Relaxed structures from a DFT study of the aqueous cleavage of the Ge-Ge bond of GeH2(OH)-GeH3 (a cluster model of germanium) by HF with H3O⁺; 3 further explicit waters, its parts already together

They can include metastable forms and fragments. Learned potentials proposed many of the starting structures.

The reactants' complex (1 F, 2 Ge, 16 H and 5 O atoms, charge +1, singlet), relaxed in B3LYP-D4 in a continuum of water:
24
pbc="F F F"
O 1.434 -0.029 -1.115
Ge 2.4 1.548 -0.641
Ge 1.134 2.601 1.153
F 1.673 -1.936 0.372
O -0.642 -2.415 0.785
O -1.152 0.295 -1.226
O -1.601 -2.407 -1.624
O -1.666 -0.056 1.465
H 0.434 0.121 -1.2
H 2.442 2.285 -1.987
H 3.755 0.931 -0.273
H 0.896 1.558 2.26
H 1.945 3.783 1.709
H -0.211 3.094 0.596
H 1.569 -0.851 -0.469
H 0.406 -2.226 0.627
H -1.055 -2.515 -0.142
H -1.035 -1.566 1.147
H -1.436 0.335 -0.283
H -1.476 1.105 -1.649
H -2.531 -2.668 -1.713
H -1.592 -1.425 -1.696
H -1.128 0.486 2.066
H -2.562 -0.047 1.838

The products' complex (1 F, 2 Ge, 16 H and 5 O atoms, charge +1, singlet), relaxed in B3LYP-D4 in a continuum of water:
24
pbc="F F F"
O -0.739 -1.232 0.512
Ge -1.906 -1.162 -0.85
Ge -1.945 2.908 0.625
F -1.024 -0.222 -2.117
O 1.24 -3.102 0.365
O 0.921 1.66 -1.478
O 1.01 0.639 0.873
O 2.947 -1.023 1.044
H -0.632 3.683 0.83
H -2.102 -2.54 -1.471
H -3.065 -0.27 -0.436
H -1.939 1.642 1.495
H -2.084 2.515 -0.855
H -3.133 3.801 1.028
H 0.246 -0.031 0.791
H 1.853 0.049 0.936
H 1.18 -3.848 0.983
H 0.21 1.093 -1.842
H 0.555 2.559 -1.481
H 2.463 -1.84 0.776
H -0.094 -1.984 0.435
H 1.03 1.117 -0.037
H 1.361 -3.507 -0.509
H 3.648 -0.905 0.383

The reactants' complex (1 F, 2 Ge, 16 H and 5 O atoms, charge +1, singlet), relaxed in B3LYP-D4 in a continuum of water:
24
pbc="F F F"
O 1.009 2.503 1.565
Ge -0.63 1.72 0.729
Ge 0.351 1.213 -1.443
F -2.662 0.456 -0.14
O -0.822 -2.311 -2.617
O -1.564 -1.692 -0.139
O 2.561 0.494 1.691
O 1.017 -1.692 1.168
H 0.866 2.886 2.449
H -0.872 0.647 1.789
H -1.544 2.943 0.853
H 1.04 -0.158 -1.404
H -0.761 1.222 -2.502
H 1.383 2.313 -1.745
H -2.244 -0.48 -0.146
H -1.324 -1.956 -1.076
H -0.117 -1.68 -2.836
H -1.513 -2.145 -3.278
H -2.114 -2.41 0.215
H 0.129 -1.628 0.756
H 1.706 1.741 1.663
H 3.238 0.518 0.997
H 1.987 -0.289 1.477
H 0.88 -2.215 1.973

The products' complex (1 F, 2 Ge, 16 H and 5 O atoms, charge +1, singlet), relaxed in B3LYP-D4 in a continuum of water:
24
pbc="F F F"
O 0.606 1.917 -0.303
Ge 0.733 1.98 -2.144
Ge -0.915 -1.719 -1.755
F 0.977 3.726 -2.374
O 0.128 -0.591 2.29
O -0.071 -3.347 1.787
O 2.189 0.601 1.039
O -1.576 1.073 0.801
H 1.361 1.373 0.261
H 2.037 1.298 -2.518
H -0.638 1.643 -2.702
H -2.232 -1.071 -1.291
H -0.894 -3.197 -1.327
H -0.813 -1.625 -3.288
H -0.022 -2.375 1.923
H 0.033 -0.439 3.243
H 2.715 1.155 1.638
H -0.572 -0.046 1.865
H -0.255 -3.452 0.841
H 0.272 -0.983 -1.113
H 1.535 0.113 1.614
H -0.299 1.649 0.081
H -2.159 0.588 0.192
H -2.14 1.731 1.239

An intermediate (1 F, 2 Ge, 16 H and 5 O atoms, charge +1, singlet), relaxed in B3LYP-D4 in a continuum of water:
24
pbc="F F F"
O 2.735 -0.051 -0.873
Ge 0.987 1.586 -0.514
Ge 0.87 0.741 1.765
F -0.397 2.895 -0.404
O -2.339 -0.611 0.664
O -2.731 1.821 0.202
O -1.042 -1.705 -1.174
O 1.468 -2.447 -0.378
H 3.477 0.054 -0.257
H 2.106 2.565 -0.888
H 0.37 0.813 -1.683
H 2.204 1.049 2.472
H 0.642 -0.779 1.771
H -0.278 1.437 2.52
H -2.509 0.408 0.445
H -3.202 -1.057 0.723
H -0.137 -1.984 -0.881
H -1.784 -1.064 -0.113
H -1.881 2.267 -0.046
H -3.329 1.954 -0.551
H -0.892 -1.06 -1.884
H 2.368 -0.949 -0.689
H 1.483 -2.633 0.575
H 1.81 -3.251 -0.802
